Calculated properties

| Formula | Case | Theory | Remark | Result |
|---|---|---|---|---|
| a 5-layer stack of WSe2 in AbA CaC AbA CaC AcA stacking | sites lettered from the bottom, anions in capitals | rev-vdW-DF2 | not checked against measurements | distance between neighboring atomic planes at the interface of layers 1 and 2 from the bottom 3.187 Å; distance between neighboring atomic planes at the interface of layers 2 and 3 from the bottom 3.186 Å; distance between neighboring atomic planes at the interface of layers 3 and 4 from the bottom 3.186 Å; distance between neighboring atomic planes at the interface of layers 4 and 5 from the bottom 3.178 Å |
| gas-phase reaction P(vinyl)3 → PH(vinyl)2 + C2H2 | - | PBE0-D3(BJ) | not checked against measurements | reaction enthalpy at 298 K 188.0 kJ mol⁻¹; entropy of reaction, ΔS_rxn (T = 298 K, P = 1 bar) 155 J/(mol K) |
| aluminum–krypton neutral-atom pair in isolation | lowest electronic state found, unrestricted calculation | scalar-relativistic r2SCAN | - | ⟨S^2⟩ at 1.1 Å separation 0.78; ⟨S^2⟩ at 1.2 Å separation 0.78; ⟨S^2⟩ at 1.3 Å separation 0.77; ⟨S^2⟩ at 1.4 Å separation 0.77; ⟨S^2⟩ at 1.5 Å separation 0.77; ⟨S^2⟩ at 1.6 Å separation 0.77 |
| Si(001)-2×1 with adsorbed H on all spectator sites | band of the symmetric Si-H stretch of SiH3 bonded to Ge (one mode per cell) at the reacting site after the step SiH3Cl(g) → SiH3* + Cl* (at neighbouring atoms of two dimers in one row (bare Ge and bare Ge)), 2.4 nm² per periodic cell | PBEsol | not checked against measurements; the product may have lower forms | surface-normal component of the infrared intensity per cell 17 km/mol |
| polar orthorhombic (Pca21) HfO2 with In on 12.5% of the cation sites and Nb on 12.5% of the cation sites | stress-free, one quasi-random Hf24In4Nb4O64 cell, single domain, axis 1 the long one and 3 along the polarization as counted from fluorite | PBEsol | not checked against measurements | C44 84 GPa; C55 79 GPa; C66 118 GPa |
| gallium arsenide | nitrogen substituting for arsenic complexed with an arsenic-site vacancy, charge -1, C1 symmetry, local vibrational mode: the highest of 3 | RPBE at r2SCAN's lattice | - | harmonic frequency calculated in the 64-atom host supercell with one k-point 456 1/cm |
| gas-phase reaction Te(tBu)Cl → TeCl + tBu | - | ωB97M-V//PBE0-D3(BJ) | spin-orbit coupling is treated only roughly | bond dissociation enthalpy, ΔH_298 199.1 kJ mol⁻¹; reaction free energy at 298 K and 1 bar 146 kJ mol⁻¹; reaction free energy at 500 K and 1 bar 110 kJ mol⁻¹; reaction free energy at 700 K and 1 bar 74 kJ mol⁻¹ |
| H-free a-SiO_xC_y with 9 at.% C (cell composition Si42C10O64) | reaction Si-O + H2 → Si-H + H-O of one molecule with one Si-O bond, site-averaged over 3 representative bonds | PBE0-D3(BJ) on r2SCAN+rVV10 geometries | the same calculation in r2SCAN+rVV10 missed its lab check on reaction energies; the glass is a bond-switching model; at some sites the attacked bond doesn't fully break | net reaction energy E_rxn (reference: molecule in vacuum and empty glass matrix, negative values favorable) 1.46 eV |